Simulation summary

vdW-DF2 run on SnPdZr (Pnma, #62) (remark: doubtful: it includes the strain energy of another functional's geometry) finished: heat of formation = -0.35 eV atom⁻¹
SG4 run on Cu4Ca3Si2 (C2/m, #12) (remark: doubtful: it includes the strain energy of another functional's geometry) finished: heat of formation = -0.26 eV atom⁻¹
PET-OMat-S+D3(BJ) (machine-learned potential) run on diindium pentatelluride(I) finished: heat of formation = -0.20 eV atom⁻¹; vs experimental value: In2Te5 (phase not stated): formation enthalpy = -191.7 kJ/mol
r²SCAN run on CoPbO6At (P312) finished: heat of formation = -0.81 eV atom⁻¹
r²SCAN run on Ni3V2O8 (Cmce) finished: heat of formation = -1.97 eV atom⁻¹
LDA run on Pt3Cs2S4 (Fmmm, #69) (remark: doubtful: it includes the strain energy of another functional's geometry) finished: heat of formation = -0.86 eV atom⁻¹
LDA run on NbAu2 (P6/mmm) (remark: doubtful: it includes the strain energy of another functional's geometry) finished: heat of formation = -0.20 eV atom⁻¹
PBEsol run on Mo2V2C3 (C2/m, #12) finished: heat of formation = -0.39 eV atom⁻¹
OFR2 run on La4Sn2O (I4/mmm) (remark: doubtful: it includes the strain energy of another functional's geometry) finished: heat of formation = -1.42 eV atom⁻¹
PBEsol run on Zn3Ag3Mg (P63/m, #176) finished: heat of formation = -0.11 eV atom⁻¹
HSE06 run on MoSeTe (P63mc, #186) (remark: doubtful: it includes the strain energy of another functional's geometry) finished: heat of formation = -0.52 eV atom⁻¹
MS0 run on Pb6MgS7 (C2/m, #12) (remark: doubtful: it includes the strain energy of another functional's geometry) finished: heat of formation = -0.63 eV atom⁻¹